DFT results

Formula & Symmetry & System & Method & WF [eV] \\
\hline
Al2 Cu3 Ga2 & P4/mmm, #123 & (103) facet & r2SCAN meta-GGA & 4.41 \\
Ir3 La1 Ni2 & P6/mmm, #191 & (21-31) facet, spin-unpolarized & DFT (PBEsol) & 4.38 \\
Au1 Zr1 & P4/nmm, #129 & (110) facet & DFT-LDA & 4.44 \\
RuSiAsP & Pnma & (011) surface & DFT (PBEsol) & 4.87 \\
In3 Pd2 Sn1 & Pn-3m, #224 & (211) facet & r2SCAN meta-GGA & 4.12 \\
Hf5 Pd25 Te8 & I4/m, #87 & (001) facet & r2SCAN meta-GGA & 4.65 \\
Al1 Os2 V1 & Fm-3m, #225 & (331) facet & r2SCAN meta-GGA & 4.72 \\
zeta-phase Ta4C3 & - & (0001) facet & r2SCAN meta-GGA & 4.84 \\
In1 Pd1 Sn1 & Cmce, #64 & (201) facet & r2SCAN meta-GGA & 4.42 \\
Al1 Fe3 Rh2 & P4/mmm, #123 & (103) facet & r2SCAN meta-GGA & 4.75 \\
LiLaPd6B & P4/nmm & (201) surface & r2SCAN meta-GGA & 3.93 \\
Mo1 Na1 O3 & Pnma, #62 & (120) facet & r2SCAN meta-GGA & 4.05 \\